Relaxed structures from a DFT study of these cases:
- bis(ethylcyclopentadienyl)ruthenium adsorbed on a full inhibitor layer of (dimethylamino)trimethylsilane (bound by SiMe3(NMe2) + H* → SiC3H9* + C2H7N; 2.7 per nm²) on amorphous MoO3 with 4.1 OH per nm² (a model of molybdenum's native oxide)
- the reaction Ru(EtCp)2 → C14H17Ru* + H* (by C-H scission, and then H2O leaves to the gas; Ru(EtCp)2 = bis(ethylcyclopentadienyl)ruthenium) at a full inhibitor layer of (dimethylamino)trimethylsilane (bound by SiMe3(NMe2) + H* → SiC3H9* + C2H7N; 2.7 per nm²) on amorphous MoO3 with 4.1 OH per nm² (a model of molybdenum's native oxide)
- the reaction O-H* + Ru(EtCp)2 → O-Ru(EtCp)* + EtCpH (Ru(EtCp)2 = bis(ethylcyclopentadienyl)ruthenium) at a full inhibitor layer of (dimethylamino)trimethylsilane (bound by SiMe3(NMe2) + H* → SiC3H9* + C2H7N; 2.7 per nm²) on amorphous MoO3 with 4.1 OH per nm² (a model of molybdenum's native oxide)
- the reaction O-[C3H9Si]* + Ru(EtCp)2 → O-Ru(EtCp)* + [C3H9Si]EtCp (Ru(EtCp)2 = bis(ethylcyclopentadienyl)ruthenium) at a full inhibitor layer of (dimethylamino)trimethylsilane (bound by SiMe3(NMe2) + H* → SiC3H9* + C2H7N; 2.7 per nm²) on amorphous MoO3 with 4.1 OH per nm² (a model of molybdenum's native oxide)
- bis(ethylcyclopentadienyl)ruthenium adsorbed on a full inhibitor layer of (dimethylamino)trimethylsilane (bound by SiMe3(NMe2) + H* → SiC3H9* + C2H7N; 2.7 per nm²), less one molecule per cell, on amorphous MoO3 with 4.1 OH per nm² (a model of molybdenum's native oxide)
- the reaction Ru(EtCp)2 → C14H17Ru* + H* (by C-H scission; Ru(EtCp)2 = bis(ethylcyclopentadienyl)ruthenium) at a full inhibitor layer of (dimethylamino)trimethylsilane (bound by SiMe3(NMe2) + H* → SiC3H9* + C2H7N; 2.7 per nm²), less one molecule per cell, on amorphous MoO3 with 4.1 OH per nm² (a model of molybdenum's native oxide)
- the reaction O-H* + Ru(EtCp)2 → O-Ru(EtCp)* + EtCpH (Ru(EtCp)2 = bis(ethylcyclopentadienyl)ruthenium) at a full inhibitor layer of (dimethylamino)trimethylsilane (bound by SiMe3(NMe2) + H* → SiC3H9* + C2H7N; 2.7 per nm²), less one molecule per cell, on amorphous MoO3 with 4.1 OH per nm² (a model of molybdenum's native oxide)
- the reaction O-[C3H9Si]* + Ru(EtCp)2 → O-Ru(EtCp)* + [C3H9Si]EtCp (Ru(EtCp)2 = bis(ethylcyclopentadienyl)ruthenium) at a full inhibitor layer of (dimethylamino)trimethylsilane (bound by SiMe3(NMe2) + H* → SiC3H9* + C2H7N; 2.7 per nm²), less one molecule per cell, on amorphous MoO3 with 4.1 OH per nm² (a model of molybdenum's native oxide)

They can include metastable forms and reference structures, such as a clean host or a free molecule. Learned potentials proposed many of the starting structures, and made any amorphous part.

A slab (C26H56Mo24O75RuSi4), relaxed in r2SCAN+rVV10 with the first 43 atoms held:
186
Lattice="13 0 0 -6.5 11.2583 0 0 0 35" pbc="T T F"
O -2.151 4.494 6
O -0.95 9.185 7.228
O 8.567 1.091 7.396
Mo -2.117 4.834 7.626
O -1.539 6.527 7.747
O 6.435 5.624 7.984
O 9.152 5.327 8.115
O -0.499 4.087 8.322
O 10.257 3.019 8.429
O 5.813 8.746 8.506
O 2.169 2.164 8.592
O 3.189 4.625 8.637
Mo -1.074 8.255 8.609
O 0.763 7.199 8.722
Mo 8.963 1.84 8.828
O 2.924 8.847 8.979
O 7.749 3.328 9.081
Mo 7.602 5.463 9.164
O -2.623 8.65 9.317
O 4.824 2.537 9.488
Mo 2.947 3.269 9.6
O 0.022 9.267 9.84
O 9.829 0.616 9.915
O -0.38 1.605 9.936
O 7.693 7.056 9.885
Mo 1.635 8.255 9.87
Mo -0.291 3.282 9.985
O -5.095 9.765 10.029
O 7.378 1.193 10.089
Mo 6.277 8.704 10.109
O -2.503 11.09 10.23
Mo 6.331 2.698 10.397
O 1.331 3.843 10.587
O 6.424 4.612 10.554
O -1.199 6.78 10.633
O 5.244 7.024 10.683
O 5.21 9.742 10.908
Mo -3.538 9.984 10.949
O 9.081 5.018 10.977
O -1.529 3.874 11.064
O 2.178 7.141 11.236
O 3.85 4.557 11.278
O 2.118 9.838 11.312
O 3.021 2.065 11.435
Mo 8.983 0.264 11.624
O 9.045 2.471 11.695
Mo 4.913 5.752 11.884
O 5.98 2.458 12.054
O -2.584 8.688 12.06
Mo -1.486 7.248 12.246
Mo 9.647 4.041 12.298
O 7.589 8.234 12.313
O -4.102 10.885 12.349
O 10.313 0.248 12.631
O 0.165 7.689 12.828
O 7.53 0.54 12.875
O 0.771 1.844 12.981
O -2.21 5.84 12.988
Mo 2.721 1.701 13.105
O 6.117 5.122 13.053
O 3.893 6.634 13.091
Mo 1.937 6.893 13.192
O 11.067 3.122 13.481
O 4.492 0.879 13.565
O 8.574 4.387 13.634
O 1.421 5.351 13.61
O 3.101 3.139 13.889
Mo 6.231 1.193 14.002
Mo 7.382 8.4 14.023
Mo -0.604 2.163 14.188
O 5.993 9.457 14.247
O 2.132 7.831 14.624
O 6.545 2.821 14.693
O 7.168 6.793 14.758
O 2.145 0.783 14.95
Mo 6.731 4.822 14.897
O -1.652 8.169 14.893
H 2.891 9.081 14.874
O 11.73 0.717 14.954
O -4.239 9.11 14.95
O 3.423 9.936 15.037
O 6.441 0.166 15.323
O 0.079 3.078 15.424
O 5.296 5.024 15.71
Mo 4.977 10.084 15.957
H 9.284 2.106 16.069
Mo -2.612 8.641 16.194
O -2.603 10.567 16.26
H 2.128 4.169 16.367
O -2.31 4.449 16.392
O 7.966 4.776 16.389
H 1.143 9.391 16.388
O -6.125 10.746 16.473
Mo -4.385 11.166 16.47
O 5.211 8.547 16.602
H 8.338 0.74 16.657
H 4.806 2.561 16.734
O -3.436 6.969 16.679
C 8.886 1.633 16.971
H 1.49 7.831 17.128
H -0.628 1.978 17.345
Mo 9.506 5.236 17.263
C 1.316 8.888 17.341
H 8.171 2.316 17.431
C 1.975 4.146 17.448
O 4.33 10.948 17.424
H 0.901 4.152 17.632
O -4.252 9.468 17.643
H 5.989 0.173 17.693
O 2.245 1.233 17.714
C 4.661 2.79 17.793
O -1.474 8.407 17.777
H 2.232 9.3 17.774
H 5.037 3.804 17.947
H 2.41 5.063 17.862
Si 10.236 1.092 18.121
C -1.235 2.153 18.235
Si 2.864 2.731 18.235
H -1.426 3.221 18.275
H 7.27 7.019 18.317
H 5.266 2.099 18.376
H -1.814 7.007 18.486
Si -0.135 9.148 18.451
O -2.076 6.066 18.732
C -0.48 10.958 18.676
O 9.089 4.239 18.862
H 5.615 9.574 18.984
H -0.642 1.866 19.107
Si -4.922 9.171 19.123
H -1.437 11.135 19.169
H 6.494 11.089 19.202
H 6.805 0.182 19.264
C 7.709 7.342 19.267
H 8.561 6.71 19.521
C 6.469 10.035 19.478
H 2.557 10.811 19.613
H -2.302 5.997 19.68
C 9.579 0.501 19.764
H 6.687 4.666 19.84
H 0.205 7.224 20.003
H 6.955 7.169 20.039
C 2.6 2.708 20.083
C 9.252 3.92 20.148
C 0.167 8.313 20.101
H 8.882 1.203 20.222
H -2.689 9.609 20.196
H -3.765 10.995 20.195
H 1.566 2.455 20.331
H 6.271 3.054 20.373
H -1.551 3.51 20.388
C -3.722 9.913 20.354
H 10.394 0.324 20.469
H 2.807 3.699 20.496
H 1.139 8.636 20.486
H 3.256 1.993 20.585
H 6.306 9.976 20.56
C 6.719 3.999 20.705
C 10.46 3.498 20.809
H -0.577 8.569 20.857
H -2.632 7.727 20.983
C 8.149 3.748 21.052
H -3.99 9.723 21.395
H 4.866 4.751 21.537
C 5.897 4.578 21.85
C -2.834 7.181 21.888
Ru 9.624 5.075 22.039
C 10.088 2.979 22.086
C 8.675 3.139 22.236
H 6.324 5.526 22.183
H 7.968 7.498 22.179
H -0.816 6.415 22.49
C 8.896 7.077 22.532
H 5.874 3.903 22.708
C -1.872 6.503 22.699
H 10.759 2.536 22.806
H 8.095 2.841 23.096
C 9.078 6.336 23.737
C -2.54 5.974 23.848
H 8.3 6.079 24.439
H -0.994 4.739 24.596
H 9.836 3.506 25.006
C -1.881 5.25 24.98
C 10.216 4.257 25.701
H -1.516 5.994 25.699
H 9.358 4.756 26.154
H 10.759 3.748 26.498

A slab (C12H38Mo24O75Si4), relaxed in r2SCAN+rVV10 with the first 43 atoms held:
153
Lattice="13 0 0 -6.5 11.2583 0 0 0 27.5" pbc="T T F"
O -2.151 4.494 6
O -0.95 9.185 7.229
O 8.567 1.091 7.396
Mo -2.117 4.834 7.626
O -1.539 6.527 7.747
O 6.435 5.624 7.984
O 9.152 5.327 8.115
O -0.499 4.087 8.322
O 10.257 3.019 8.43
O 5.813 8.746 8.506
O 2.169 2.164 8.592
O 3.189 4.625 8.637
Mo -1.074 8.255 8.609
O 0.763 7.199 8.722
Mo 8.963 1.84 8.828
O 2.924 8.847 8.979
O 7.749 3.328 9.081
Mo 7.602 5.463 9.164
O -2.623 8.65 9.317
O 4.824 2.537 9.488
Mo 2.947 3.269 9.6
O 0.022 9.267 9.84
O 9.829 0.616 9.915
O -0.38 1.605 9.937
O 7.693 7.056 9.885
Mo 1.635 8.255 9.87
Mo -0.291 3.282 9.985
O -5.095 9.765 10.029
O 7.378 1.193 10.089
Mo 6.277 8.704 10.109
O -2.503 11.09 10.23
Mo 6.331 2.698 10.397
O 1.331 3.843 10.587
O 6.424 4.612 10.554
O -1.199 6.78 10.633
O 5.244 7.024 10.683
O 5.21 9.742 10.907
Mo -3.538 9.984 10.949
O 9.081 5.018 10.977
O -1.529 3.874 11.064
O 2.178 7.141 11.236
O 3.85 4.557 11.278
O 2.118 9.838 11.312
O 3.014 2.068 11.468
Mo 9 0.259 11.624
O 9.047 2.455 11.696
Mo 4.918 5.751 11.888
O -2.696 8.602 11.987
O 5.976 2.453 12.053
Mo 9.665 4.033 12.276
Mo -1.497 7.238 12.259
O 7.242 8.264 12.334
O -4.095 10.887 12.357
O 10.3 0.222 12.67
O 7.507 0.504 12.847
O 0.172 7.735 12.761
O 0.786 1.887 13.041
O -2.139 5.763 12.951
Mo 2.712 1.664 13.129
O 6.084 5.062 13.09
O 3.929 6.688 13.075
Mo 1.988 7.109 13.202
O 11.104 3.064 13.433
O 4.521 0.832 13.575
O 8.607 4.408 13.61
O 3.144 3.074 13.942
O 1.509 5.653 13.897
Mo 6.245 1.165 13.986
Mo 7.119 8.384 14.062
Mo -0.56 2.247 14.267
O 2.215 8.294 14.426
O -1.786 8.076 14.482
O 5.725 9.373 14.475
O 6.579 2.833 14.645
O 6.998 6.739 14.76
O -4.442 9.11 14.811
Mo 6.748 4.756 14.931
O 2.125 0.688 14.979
H 2.849 9.6 14.963
O 11.937 0.785 15.085
O 6.505 0.204 15.34
O 3.336 10.406 15.316
O 0.117 3.308 15.419
H -0.661 4.817 15.719
O 5.343 4.882 15.823
O -2.571 10.267 15.937
O -1.306 5.506 15.994
H 1.141 6.757 16.016
Mo -2.493 8.35 16.019
O 10.256 3.246 16.125
O 8.025 4.722 16.179
O -3.493 6.871 16.208
Mo 4.909 10.273 16.228
H 3.052 3.462 16.376
Mo -4.324 10.85 16.359
Mo 10.025 4.873 16.584
O 6.919 10.492 16.569
O 4.778 8.728 16.871
H 1.249 10.048 16.994
C 1.314 6.709 17.087
H 5.432 1.376 17.168
O -1.17 8.169 17.237
H 2.384 6.862 17.259
H 8.739 1.845 17.448
C 2.8 3.518 17.437
H 1.047 5.706 17.418
H 6.575 7.188 17.395
H 1.715 3.611 17.512
O -4.001 9.117 17.458
O 11.014 0.041 17.674
O 2.509 0.728 17.729
H -0.822 2.819 17.749
H 3.257 4.428 17.833
Si 0.333 7.974 18.003
C 1.124 9.651 18.002
C 5.171 1.658 18.19
O 10.082 4.889 18.278
H 7.629 6.091 18.294
C 7.089 7.036 18.344
Si 3.368 2.041 18.381
C 8.95 1.797 18.517
H 5.773 2.53 18.46
H 2.113 9.586 18.467
H 0.528 10.369 18.568
C -0.913 2.391 18.748
H 5.465 0.833 18.842
Si -4.78 8.446 18.784
Si 10.674 1.192 18.857
H 8.807 2.794 18.938
H 8.231 1.118 18.979
H 0.008 1.842 18.966
H 6.318 6.947 19.115
H 6.337 10.044 19.097
H -1.016 3.206 19.467
H -2.834 7.084 19.47
C 7.247 9.789 19.64
H -0.56 6.452 19.733
C 0.019 7.378 19.735
H -5.17 10.703 19.775
C -3.439 7.863 19.932
C 2.901 2.108 20.18
H 0.988 7.161 20.195
H -2.786 8.688 20.224
H 1.838 2.313 20.322
H -0.497 8.103 20.364
C 10.687 0.332 20.51
H 3.556 10.698 20.498
H 6.953 9.431 20.631
H 3.142 1.173 20.69
H 3.461 2.907 20.673
H 11.688 0.041 20.825
H -3.88 7.443 20.84
H 10.278 1.011 21.264

A slab (C12H38Mo24O75Si4), relaxed in r2SCAN+rVV10 with the first 43 atoms held:
153
Lattice="13 0 0 -6.5 11.2583 0 0 0 27.5" pbc="T T F"
O -2.151 4.494 6
O -0.95 9.185 7.229
O 8.567 1.091 7.396
Mo -2.117 4.834 7.626
O -1.539 6.527 7.747
O 6.435 5.624 7.984
O 9.152 5.327 8.115
O -0.499 4.087 8.322
O 10.257 3.019 8.43
O 5.813 8.746 8.506
O 2.169 2.164 8.592
O 3.189 4.625 8.637
Mo -1.074 8.255 8.609
O 0.763 7.199 8.722
Mo 8.963 1.84 8.828
O 2.924 8.847 8.979
O 7.749 3.328 9.081
Mo 7.602 5.463 9.164
O -2.623 8.65 9.317
O 4.824 2.537 9.488
Mo 2.947 3.269 9.6
O 0.022 9.267 9.84
O 9.829 0.616 9.915
O -0.38 1.605 9.937
O 7.693 7.056 9.885
Mo 1.635 8.255 9.87
Mo -0.291 3.282 9.985
O -5.095 9.765 10.029
O 7.378 1.193 10.089
Mo 6.277 8.704 10.109
O -2.503 11.09 10.23
Mo 6.331 2.698 10.397
O 1.331 3.843 10.587
O 6.424 4.612 10.554
O -1.199 6.78 10.633
O 5.244 7.024 10.683
O 5.21 9.742 10.907
Mo -3.538 9.984 10.949
O 9.081 5.018 10.977
O -1.529 3.874 11.064
O 2.178 7.141 11.236
O 3.85 4.557 11.278
O 2.118 9.838 11.312
O 3.019 2.073 11.465
Mo 9.013 0.251 11.627
O 9.083 2.447 11.693
Mo 4.909 5.761 11.908
O -2.75 8.557 11.945
O 5.974 2.445 12.051
Mo 9.684 4.035 12.262
Mo -1.502 7.24 12.265
O 7.058 8.274 12.423
O -4.092 10.89 12.361
O 10.285 0.195 12.712
O 0.173 7.801 12.701
O 7.507 0.498 12.822
O -2.092 5.727 12.947
O 0.768 1.864 13.027
Mo 2.727 1.664 13.12
O 6.071 5.098 13.12
O 3.911 6.715 13.074
Mo 2.001 7.286 13.194
O 11.137 3.017 13.442
O 4.498 0.857 13.598
O 8.611 4.385 13.588
O 3.078 3.087 13.946
Mo 6.256 1.147 13.979
O 1.533 5.967 14.132
Mo 7.042 8.341 14.155
O 2.326 8.655 14.18
Mo -0.529 2.231 14.277
O -1.813 8.033 14.349
O 6.631 2.789 14.63
O 7.126 6.687 14.836
O -4.535 9.185 14.758
O 5.622 9.202 14.778
H 3.029 9.802 14.941
O 2.081 0.696 14.983
Mo 6.858 4.72 14.965
O 12.027 0.726 15.14
O 6.523 0.162 15.31
O 0.193 3.312 15.373
O 3.467 10.421 15.606
O -2.519 10.274 15.811
O 5.453 4.81 15.879
Mo -2.352 8.244 15.99
O 10.359 3.211 16.118
H 2.275 7.437 16.125
O 8.128 4.627 16.176
H -0.393 4.71 16.222
O -3.219 6.637 16.215
Mo -4.177 10.793 16.268
Mo 5.102 10.458 16.399
H 3.594 6.298 16.462
H 2.821 3.523 16.64
O 6.979 10.402 16.65
Mo 10.2 4.78 16.793
O -0.99 5.249 16.785
H 5.449 2.045 16.876
C 2.814 6.913 16.913
O -0.979 8.174 16.953
O -3.849 8.992 17.34
H 2.092 6.251 17.399
O 4.739 8.984 17.437
O 11.247 0.366 17.729
O 2.646 0.636 17.676
C 2.779 3.482 17.731
H 1.872 10.022 17.653
C 5.286 1.724 17.906
H 8.883 2.134 17.884
H 6.521 7.355 17.872
H 5.641 0.694 17.995
H 1.742 3.626 18.038
H 7.778 6.116 17.956
H 3.368 4.324 18.105
Si 3.427 8.146 18.135
H -0.715 3.096 18.159
Si 3.506 1.915 18.386
O 9.844 4.632 18.442
H 5.912 2.357 18.541
C 7.358 6.979 18.464
C 2.065 9.36 18.5
H 1.151 8.78 18.662
Si -4.41 8.33 18.775
C 9.083 1.77 18.892
H 8.444 0.906 19.077
Si 10.863 1.293 19.093
C -0.839 2.616 19.129
H -2.342 6.991 19.181
H 6.847 10.028 19.219
H 0.113 2.152 19.402
H 6.962 6.638 19.425
H 2.244 9.963 19.39
H 4.662 6.478 19.487
H 8.819 2.562 19.595
C 4.066 7.366 19.7
C -2.911 7.751 19.717
C -5.262 9.679 19.743
H -1.073 3.392 19.86
H -2.243 8.591 19.921
H -4.614 10.537 19.925
C 3.279 1.726 20.223
H 3.215 7.064 20.318
H 4.68 8.055 20.285
H 2.226 1.729 20.513
H 4.041 10.516 20.513
C 11.076 0.204 20.594
H 3.732 0.803 20.59
H 3.766 2.56 20.736
H -3.215 7.318 20.674
H 7.424 9.283 20.713
H 5.626 11.247 20.794
H 10.671 0.737 21.46

A slab (C26H56Mo24O75RuSi4), relaxed in r2SCAN+rVV10 with the first 43 atoms held:
186
Lattice="13 0 0 -6.5 11.2583 0 0 0 35" pbc="T T F"
O -2.151 4.494 6
O -0.95 9.185 7.228
O 8.567 1.091 7.396
Mo -2.117 4.834 7.626
O -1.539 6.527 7.747
O 6.435 5.624 7.984
O 9.152 5.327 8.115
O -0.499 4.087 8.322
O 10.257 3.019 8.429
O 5.813 8.746 8.506
O 2.169 2.164 8.592
O 3.189 4.625 8.637
Mo -1.074 8.255 8.609
O 0.763 7.199 8.722
Mo 8.963 1.84 8.828
O 2.924 8.847 8.979
O 7.749 3.328 9.081
Mo 7.602 5.463 9.164
O -2.623 8.65 9.317
O 4.824 2.537 9.488
Mo 2.947 3.269 9.6
O 0.022 9.267 9.84
O 9.829 0.616 9.915
O -0.38 1.605 9.936
O 7.693 7.056 9.885
Mo 1.635 8.255 9.87
Mo -0.291 3.282 9.985
O -5.095 9.765 10.029
O 7.378 1.193 10.089
Mo 6.277 8.704 10.109
O -2.503 11.09 10.23
Mo 6.331 2.698 10.397
O 1.331 3.843 10.587
O 6.424 4.612 10.554
O -1.199 6.78 10.633
O 5.244 7.024 10.683
O 5.21 9.742 10.908
Mo -3.538 9.984 10.949
O 9.081 5.018 10.977
O -1.529 3.874 11.064
O 2.178 7.141 11.236
O 3.85 4.557 11.278
O 2.118 9.838 11.312
O 3.028 2.078 11.466
Mo 9.007 0.259 11.62
O 9.054 2.456 11.7
Mo 4.908 5.758 11.894
O -2.702 8.594 11.978
O 5.971 2.442 12.051
Mo 9.66 4.04 12.28
Mo -1.497 7.236 12.267
O 7.229 8.195 12.308
O -4.104 10.889 12.355
O 10.316 0.223 12.656
O 0.181 7.758 12.731
O 7.516 0.505 12.841
O -2.124 5.744 12.95
O 0.781 1.883 13.009
Mo 2.718 1.657 13.117
O 6.069 5.064 13.092
O 3.925 6.71 13.074
Mo 1.991 7.187 13.212
O 11.106 3.058 13.442
O 4.505 0.824 13.577
O 8.586 4.41 13.601
Mo 6.243 1.151 13.976
O 3.112 3.055 13.969
O 1.533 5.783 14.018
Mo 7.079 8.363 14.026
Mo -0.534 2.273 14.25
O 2.256 8.447 14.355
O 5.713 9.426 14.364
O -1.759 8 14.456
O 6.567 2.809 14.638
O -4.477 9.106 14.736
O 6.929 6.748 14.797
H 2.881 9.783 14.838
Mo 6.736 4.747 14.946
O 2.073 0.664 14.954
O 11.986 0.844 15.146
O 3.384 10.566 15.224
O 6.51 0.169 15.313
O 0.17 3.366 15.361
O 5.319 4.83 15.836
O -2.603 10.225 15.928
H -0.561 4.698 16.004
Mo -2.501 8.234 16.009
O 10.173 3.234 16.106
O -3.46 6.662 16.122
Mo 4.939 10.272 16.142
O 7.988 4.671 16.189
Mo -4.32 10.768 16.265
O -1.155 5.326 16.487
H 2.55 7.162 16.547
O 6.897 10.375 16.515
O 4.652 8.688 16.636
Mo 10.051 4.83 16.702
H 0.814 6.904 16.722
H 1.958 9.731 16.835
H 5.386 2.024 16.89
H 2.8 3.493 16.882
C 1.768 6.844 17.247
O -1.289 8.085 17.183
O -4.067 8.97 17.371
H 0.316 9.597 17.385
H -0.69 2.683 17.519
H 1.966 5.806 17.5
H 6.137 7.287 17.504
H 8.739 1.695 17.615
H 5.506 0.457 17.674
O 2.472 0.618 17.697
C 1.343 9.686 17.737
O 4.556 11.163 17.717
C 5.234 1.501 17.837
H 7.401 6.105 17.857
C 2.864 3.406 17.972
C 6.891 6.992 18.232
H 3.563 4.177 18.31
H 1.471 10.632 18.253
Si 3.494 1.727 18.43
H 1.872 3.604 18.382
O 9.874 4.749 18.397
C 9.088 1.738 18.648
H 5.937 1.935 18.555
C -0.767 2.342 18.551
H -0.189 5.844 18.569
Si 1.869 8.123 18.589
Si 8.11 8.323 18.659
Si 10.843 1.144 18.818
H 0.168 1.832 18.805
H 4.188 7.368 18.942
H 9.013 2.774 18.984
H 6.512 10.209 18.987
H 4.095 9.111 19.092
H -0.876 3.218 19.195
H 6.377 6.707 19.157
H 8.423 1.134 19.27
C 3.588 8.18 19.356
H -0.68 9.963 19.392
C 0.091 5.848 19.613
H 2.347 5.75 19.604
H -2.617 7.912 19.572
C 7.259 9.7 19.594
H -3.628 6.478 19.673
C -3.624 7.56 19.804
H -5.028 10.449 19.946
C 1.428 5.825 20.163
H 1.898 10.182 20.237
C 3.375 1.342 20.255
H 3.612 0.289 20.429
H 3.579 8.086 20.442
C -0.296 9.688 20.361
H 6.752 9.277 20.468
C 11.037 0.477 20.561
H -1.882 5.85 20.626
H 2.376 1.534 20.655
C -0.808 5.826 20.706
H 3.937 10.843 20.747
H 12.073 0.239 20.802
H 4.095 1.935 20.823
H -3.855 7.784 20.85
C 1.076 9.769 20.796
Ru 0.415 7.657 20.861
H 10.696 1.255 21.253
H -2.107 8.98 21.446
C -1.05 9.184 21.45
C 1.352 5.798 21.582
H 3.238 3.805 21.764
C -0.041 5.805 21.91
C 1.171 9.313 22.14
H 3.337 6.276 22.16
H 3.276 9.185 22.403
C 2.496 5.687 22.534
C -0.151 8.942 22.533
C 2.927 4.231 22.717
H -0.441 5.816 22.914
H 9.062 0.25 23.033
C 2.382 9.346 23.011
H 2.104 3.623 23.098
H 3.762 4.156 23.414
H 2.209 6.118 23.498
H -0.419 8.526 23.493
H 2.337 8.528 23.734
C 2.497 10.685 23.745
H 3.39 10.707 24.372
H 1.626 10.856 24.381

A slab (C16H38Mo24O75RuSi3), relaxed in r2SCAN+rVV10 with the first 43 atoms held:
157
Lattice="13 0 0 -6.5 11.2583 0 0 0 35" pbc="T T F"
O -2.151 4.494 6
O -0.95 9.185 7.228
O 8.567 1.091 7.396
Mo -2.117 4.834 7.626
O -1.539 6.527 7.747
O 6.435 5.624 7.984
O 9.152 5.327 8.115
O -0.499 4.087 8.322
O 10.257 3.019 8.429
O 5.813 8.746 8.506
O 2.169 2.164 8.592
O 3.189 4.625 8.637
Mo -1.074 8.255 8.609
O 0.763 7.199 8.722
Mo 8.963 1.84 8.828
O 2.924 8.847 8.979
O 7.749 3.328 9.081
Mo 7.602 5.463 9.164
O -2.623 8.65 9.317
O 4.824 2.537 9.488
Mo 2.947 3.269 9.6
O 0.022 9.267 9.84
O 9.829 0.616 9.915
O -0.38 1.605 9.936
O 7.693 7.056 9.885
Mo 1.635 8.255 9.87
Mo -0.291 3.282 9.985
O -5.095 9.765 10.029
O 7.378 1.193 10.089
Mo 6.277 8.704 10.109
O -2.503 11.09 10.23
Mo 6.331 2.698 10.397
O 1.331 3.843 10.587
O 6.424 4.612 10.554
O -1.199 6.78 10.633
O 5.244 7.024 10.683
O 5.21 9.742 10.908
Mo -3.538 9.984 10.949
O 9.081 5.018 10.977
O -1.529 3.874 11.064
O 2.178 7.141 11.236
O 3.85 4.557 11.278
O 2.118 9.838 11.312
O 3.014 2.059 11.454
Mo 8.994 0.261 11.627
O 9.02 2.456 11.693
Mo 4.894 5.77 11.893
O -2.702 8.581 11.967
O 5.969 2.449 12.052
Mo 9.65 4.033 12.281
Mo -1.495 7.222 12.261
O 7.309 8.3 12.347
O -4.08 10.882 12.374
O 10.285 0.214 12.687
O 0.18 7.757 12.728
O 7.5 0.506 12.863
O -2.104 5.718 12.944
Mo 2.713 1.671 13.114
O 0.784 1.856 13.051
O 6.106 5.111 13.055
O 3.92 6.712 13.08
Mo 1.987 7.194 13.227
O 11.051 2.949 13.407
O 4.514 0.852 13.593
O 8.596 4.427 13.607
O 3.124 3.096 13.912
Mo 6.244 1.197 13.992
O 1.533 5.787 14.029
Mo 7.177 8.433 14.071
Mo -0.57 2.252 14.264
O -1.771 7.982 14.374
O 2.266 8.444 14.373
O 5.867 9.539 14.466
O 6.546 2.874 14.626
O 6.926 6.81 14.762
Mo 6.689 4.801 14.922
O -4.371 9.077 14.898
O 2.136 0.737 15.015
H 2.979 9.686 15.052
O 12.039 0.863 15.269
O 0.053 3.46 15.286
O 6.509 0.277 15.377
O 3.49 10.448 15.459
O 5.237 4.932 15.74
Mo -2.513 8.299 15.887
O -2.51 10.297 15.899
O 10.081 3.324 16.048
H -0.662 4.805 16.022
H 2.534 3.745 16.165
O 7.899 4.781 16.203
O -3.517 6.796 16.189
Mo 5.099 10.262 16.304
Mo -4.148 10.959 16.402
O -1.259 5.388 16.544
Mo 9.95 4.887 16.715
O -5.872 10.462 16.709
O 4.983 8.661 16.787
H 1.086 9.402 16.883
H 5.392 2.316 17.03
O -1.249 8.094 17.064
C 2.349 3.811 17.238
H 2.53 7.439 17.266
H 6.979 7.426 17.296
H 8.842 1.557 17.374
H 1.273 3.817 17.402
H -0.914 2.731 17.588
H 2.751 4.773 17.572
H 6.047 0.139 17.722
O 2.725 0.951 17.686
O -3.663 9.224 17.727
H 0.909 7.076 17.866
C 1.432 9.18 17.896
O 4.703 11.135 17.855
C 5.051 2.673 18.005
H 5.284 3.741 18.046
C 1.788 7.704 18.021
H 2.331 9.793 18.042
Si 3.209 2.501 18.209
O 9.716 4.722 18.39
C 7.181 7.297 18.358
C 8.998 1.553 18.455
H 7.494 6.261 18.501
C -0.941 2.41 18.63
C -0.464 10.798 18.619
H 5.636 2.173 18.775
H 8.747 2.546 18.834
Ru -1.638 9.072 18.847
H 8.317 0.828 18.905
Si 10.75 1.125 18.89
H 0.025 1.955 18.863
H 6.237 7.452 18.885
C 0.404 9.677 18.858
H 2.218 7.475 19
Si -4.509 8.472 18.958
H -1.08 3.293 19.257
H -5.981 10.372 19.456
H -2.12 7.404 19.694
H -3.486 6.421 19.811
C -1.327 10.946 19.765
H 4.404 0.431 19.891
C -3.226 7.475 19.939
C 2.728 2.631 20.009
C -5.234 9.815 20.027
H 1.646 2.68 20.13
C 0.051 9.121 20.13
H 3.143 3.565 20.4
H -4.469 10.518 20.365
C 10.824 0.432 20.619
H 3.1 1.823 20.64
H 0.497 8.246 20.578
C -1.008 9.918 20.696
H 3.701 10.797 20.706
H 11.841 0.171 20.916
H 7.269 9.396 20.906
H -3.27 7.727 20.999
H 10.444 1.17 21.33
H -1.494 9.746 21.645
